| compound | symmetry | system | method | remark | result |
|---|---|---|---|---|---|
| Lu$_5$GaS$_9$ | P$\bar{1}$ | gallium-on-lutetium antisite, site 2i at 0.04 0.19 0.46, in the growth that favours it most | r2SCAN with HSE06 band edges | further charges may be stable | defect formation energy at the valence band maximum (q = +2) -0.55 eV; defect formation energy at the valence band maximum (q = 0) 0.99 eV; defect formation energy at the valence band maximum (q = -1) 3.56 eV; defect formation energy at the valence band maximum (q = -2) 6.29 eV |
| BaBiBS$_4$ | C2/m | self-localized hole | DFT (r2SCAN) | - | stabilisation energy of the self-trapped state 0.67 eV; energy level above the valence band maximum 1.49 eV; lattice deformation energy 0.82 eV; hopping energy barrier E$_{hop}$ 0.23 eV |
| tetragonal strontium stannate | I4/mcm | electron self-trapping | DFT (r2SCAN) | no self-trapped carrier was found | stabilisation energy of the self-trapped state 0.00 eV |
| Ba4Nb1.75Ta0.25O9 | P63/m | random alloy | hybrid DFT (HSE06) | - | energy gap to the conduction band edge at the Γ point 5.45 eV |
| BaSr$_2$Pt | Cmcm | - | r2SCAN+rVV10 | - | bulk interlayer spacing 7.22 Å; d$_{min}$ (interlayer, atom to atom) 4.45 Å |
| alpha-NaFeO2-type SrHfN$_2$ | - | manganese-on-hafnium substitution | r2SCAN with HSE06 band edges | further charges may be stable | (0/−1) level relative to the valence band maximum 1.17 eV; (0/−1) level's depth below the conduction band minimum 0.02 eV |
| InV$_3$O$_8$ | P1 | - | r2SCAN+U | - | calculated bandgap energy 1.02 eV |
| SbP$_5$O$_{14}$ | Pnma | magnesium-on-antimony substitution, in the growth that favours it most | r2SCAN with HSE06 band edges | further charges may be stable | defect formation energy E^f for a mid-gap Fermi level 0.43 eV |